We ran r2SCAN-D4//ωB97X-D3(BJ) on dissociative electron attachment to gas-phase WFCl yielding Cl⁻ and WF (remark: not checked against measurements; includes a large, rough spin-orbit shift; a ground state's spin is unsure) and found that its thermodynamic threshold (T = 0 K) is 0.91 eV. We ran ωB97M-V//ωB97X-D3(BJ) on the gas-phase dissociative electron attachment e⁻ + GeMe3(CH2tBu) → GeMe2(CH2tBu)⁻ + CH3 (remark: not checked against measurements) and found that its thermodynamic threshold (T = 0 K) is 2.05 eV. When the gas-phase ion-pair formation e⁻ + BEt2Cl → BEt2⁺ + Cl⁻ + e⁻ is calculated with PBE0-D3(BJ)//ωB97X-D3(BJ) (remark: not checked against measurements), the thermodynamic threshold (T = 0 K) is 7.69 eV. We ran B2GP-PLYP-D3(BJ)//ωB97X-D3(BJ) on electron-impact cracking of RuHF3 gas to RuHF2⁺ + F + 2e⁻ (remark: not checked against measurements; a ground state's spin is unsure) and found that its thermodynamic threshold (T = 0 K) is 13.69 eV.